Calculated properties

According to PBEsol, the Ni-doped Σ3 (112)[1-10] symmetric tilt grain boundary of fcc Al (1.28 solute atoms per nm²) (remark: the same calculation in r2SCAN missed its lab check) has a segregation energy at the most favorable segregation site, referenced to the lowest-energy bulk Al site (negative means segregation is favorable) of -0.67 eV.